compound	system	functional	remark	result
bare monoclinic ZrO2(-111)	surface O atom (bonded to 2 Zr, and to Zr of the adsorbate; 0.1 Å above the adsorbate-free surface's top heavy atom) beside intact adsorbed Zr(NMe2)4, coverage 0.75 per nm²	PBEsol ΔSCF on r²SCAN+rVV10 geometries	its lab check passed, but had no case like this; at best metastable, as a reacted form is lower	O 1s core-level binding energy (CLBE, from the surface's pre-adsorption vacuum level, aligned to one measured peak) 534.73 eV; O 1s chemical shift referenced to the substrate's own O 1s line -0.61 eV
clean m-HfO2(001)	surface O atom (bonded to 2 Hf, and to Ti of the adsorbate; 0.3 Å below the adsorbate-free surface's top heavy atom) beside intact adsorbed TiCl4, surface concentration Γ = 0.95 nm⁻²	r²SCAN ΔSCF on r²SCAN+rVV10 geometries	its lab check passed, but had no case like this; the surface is metastable, as it has a lower form; at best metastable, as a reacted form is lower	O 1s core-level binding energy (CLBE, from the surface's pre-adsorption vacuum level, aligned to one measured peak) 536.65 eV; O 1s chemical shift referenced to the substrate's own O 1s line 0.61 eV; O 1s core-level shift excluding final-state screening, relative to the same line of the substrate 0.83 eV; O 1s final-state shift vs. the substrate line -0.22 eV
hydroxylated wurtzite ZnO(0001) (5.6 bridging OH/nm²)	O atom (in C10H14InO4; bonded to C and In; one of 4 alike) of the adsorbed product of the step O-H* + In(acac)3 → O-In(acac)2* + Hacac, surface concentration Γ = 0.92 nm⁻²	r²SCAN ΔSCF on r²SCAN+rVV10 geometries	its lab check passed, but had no case like this; the slab has an unscreened polarization field; the slab's own field lowers the top's lines by roughly 0.2 eV against the substrate's; the product may have lower forms	O 1s core-level binding energy (CLBE, from the surface's pre-adsorption vacuum level, aligned to one measured peak) 535.24 eV; O 1s chemical shift referenced to the substrate's own O 1s line 1.96 eV; O 1s core-level shift excluding final-state screening, relative to the same line of the substrate 0.98 eV
bare amorphous Al2O3	surface O atom (bonded to 2 Al, and to Si of the adsorbate; 0.1 Å above the adsorbate-free surface's top heavy atom) beside reacted SiH2Cl2 (split into ClH2Si (on O) and Cl (on Al)), coverage 0.90 per nm²	HSE06 ΔSCF on r²SCAN+rVV10 geometries	its lab check passed, but had no case like this; one small patch, and a learned potential made the glass; other products may be lower	O 1s core-level binding energy (CLBE, from the surface's pre-adsorption vacuum level, aligned to one measured peak) 538.12 eV; O 1s chemical shift referenced to the substrate's own O 1s line 1.29 eV
α-cristobalite SiO2(101) surface with 4.9 OCH3 groups per nm²	O atom (in HO2; bonded to O, and to C of the surface) of reacted O2 (turned into HO2 (with H from the slab, on C)), surface concentration Γ = 0.61 nm⁻²	r²SCAN ΔSCF on r²SCAN+rVV10 geometries	its lab check passed, but had no case like this; other products may be lower; less sure, as electrons probably drifted into a level that the hole pulls down	O 1s core-level binding energy (CLBE, from the surface's pre-adsorption vacuum level, aligned to one measured peak) 538.76 eV; O 1s chemical shift referenced to the substrate's own O 1s line 1.91 eV; O 1s final-state shift vs. the substrate line 0.14 eV
β-Ga2O3 (010) surface without adsorbates	surface O atom (bonded to 2 Ga, and to Si of the adsorbate; 0.2 Å above the adsorbate-free surface's top heavy atom) beside reacted SiMe3Cl (split into C3H9Si (on O) and Cl (on Ga)), surface concentration Γ = 0.73 nm⁻²	r²SCAN ΔSCF on r²SCAN+rVV10 geometries	its lab check passed, but had no case like this; the surface is metastable, as it has a lower form; other products may be lower	O 1s core-level binding energy (CLBE, from the surface's pre-adsorption vacuum level, aligned to one measured peak) 537.48 eV; O 1s chemical shift referenced to the substrate's own O 1s line 1.14 eV; O 1s core-level shift excluding final-state screening, relative to the same line of the substrate 0.96 eV; O 1s final-state shift vs. the substrate line 0.18 eV